Calculated properties

| crystal | symmetry | system | functional | remark | result |
|---|---|---|---|---|---|
| h-boron nitride | - | Si on the B site paired with a B-on-N antisite defect, expt. lattice, Q = -1 | r²SCAN | such values missed their lab check | initial-state N 1s core-level binding-energy shift relative to the perfect crystal, averaged over 2 atoms 2.4 Å from the defect center -1.01 eV; initial-state N 1s core-level binding-energy shift relative to the perfect crystal, averaged over 2 atoms 2.6 Å from the defect center -1.12 eV; initial-state N 1s core-level binding-energy shift relative to the perfect crystal, averaged over 2 atoms 2.9 Å from the defect center -1.32 eV |
| wurtzite AlN | P63mc | Li on Al's site next to Si on Al's site, charge -1 | r²SCAN | such values missed their lab check | initial-state shift in N 1s core-electron binding energy (ΔCEBE) from its perfect-crystal value, for a single atom 3.4 Å from the defect center -1.67 eV |